Simulation summary

clean Pt(111), surface Pt atom (bonded to 9 Pt, and to N of the adsorbate; 0.2 Å above the adsorbate-free surface's top heavy atom) beside intact adsorbed SiMe3(NMe2), surface coverage 0.94 nm⁻²; RPBE ΔSCF on r²SCAN+rVV10 geometries (remark: its lab check passed, but had no case like this); Pt 4f7/2 BE (vs. EF, one-point calibration to experiment): 71.04 eV; Pt 4f7/2 chemical shift referenced to the substrate's own Pt 4f7/2 line: -0.02 eV